MS2 predicts that ordered Hf0.5Ti0.5B2 (space group Pmmm, #47) (remark: doubtful: it includes the strain energy of another functional's geometry) has an energy of mixing from TiB2 and HfB2 in the P6/mmm structure of 20.44 meV/atom.